DFT results

MgHg3S2Te2 (R3m), -1% biaxial strain in the (0001) plane
functional: MACE-MPA-0 (machine-learned potential)
remark: without LO-TO splitting
top optical phonon: 258 cm⁻¹

Hf4RhIn (P4/mmm), +2.4% biaxial strain in the (001) plane
functional: PET-OMAD-S (machine-learned potential)
remark: without LO-TO splitting
top optical phonon: 162 cm⁻¹

VZnGa2 (P4/mmm)
functional: GGA-PBEsol
remark: without LO-TO splitting
top optical phonon: 260 cm⁻¹

KNaCdTe2 (I-4m2)
functional: WC
remark: without LO-TO splitting
top optical phonon: 223 cm⁻¹

MgZnHg4Se4Te2 (Cm), at 4 GPa
functional: GGA-PBEsol
remark: without LO-TO splitting
top optical phonon: 303 cm⁻¹

Ta5W (P-3m1), at 4 GPa
functional: HSE06
remark: without LO-TO splitting
top optical phonon: 183 cm⁻¹

CrMoNi8 (P4/m)
functional: r²SCAN
remark: without LO-TO splitting
top optical phonon: 280 cm⁻¹

Rb2Mg2PBi (P4mm)
functional: GGA-PBEsol
remark: without LO-TO splitting
top optical phonon: 285 cm⁻¹

D022 TaPd3 (I4/mmm), +3.6% uniaxial strain along [100]
functional: HSE06
remark: without LO-TO splitting
top optical phonon: 212 cm⁻¹

Ga3Al2BAs6 (P3m1), +1.6% biaxial strain in the (0001) plane
functional: PET-OMAD-S (machine-learned potential)
remark: without LO-TO splitting
top optical phonon: 618 cm⁻¹

MgCd3S2Se2 (R3m), on the lattice of MgPb3S2Se2
functional: MACE-MPA-0 (machine-learned potential)
remark: without LO-TO splitting
top optical phonon: 268 cm⁻¹

Ti2Cd (I4/mmm), on the lattice of Ti2Zn
functional: HSE06
remark: without LO-TO splitting
top optical phonon: 350 cm⁻¹

Ba2Cu3S5 (Cmmm), +3% biaxial strain in the (001) plane, other dimensions held
functional: r²SCAN
remark: without LO-TO splitting
top optical phonon: 338 cm⁻¹

B1 TiC, +1% uniaxial strain along [110]
functional: LDA
remark: without LO-TO splitting
top optical phonon: 557 cm⁻¹

KAgHfF6 (P312)
functional: LDA
remark: without LO-TO splitting
top optical phonon: 599 cm⁻¹

Na3H2At (I4/mmm), +1% biaxial strain in the (001) plane
functional: r²SCAN
remark: without LO-TO splitting
top optical phonon: 779 cm⁻¹

SrCF (C2/m)
functional: SevenNet-0+D3(BJ) (machine-learned potential)
remark: without LO-TO splitting
top optical phonon: 1943 cm⁻¹

C15b Laves phase MgCu4Sn
functional: HSEsol
remark: without LO-TO splitting
top optical phonon: 311 cm⁻¹

MoZn3 (P4/mmm)
functional: SevenNet-0 (machine-learned potential)
remark: without LO-TO splitting
top optical phonon: 216 cm⁻¹

TiMnSb (P4/nmm)
functional: HSE06
remark: without LO-TO splitting
top optical phonon: 340 cm⁻¹

SnGeSi6 (P3m1)
functional: GGA-PBEsol
remark: without LO-TO splitting
top optical phonon: 476 cm⁻¹

Cs3Au2Cl (Immm)
functional: HSE06
remark: without LO-TO splitting
top optical phonon: 101 cm⁻¹

Ba5In (P4/mmm), +2.4% biaxial strain in the (100) plane, other dimensions held
functional: MACE-MPA-0 (machine-learned potential)
remark: without LO-TO splitting
top optical phonon: 79 cm⁻¹

Ag2HgBr2I2 (P1)
functional: PET-OMat-S (machine-learned potential)
remark: without LO-TO splitting
top optical phonon: 132 cm⁻¹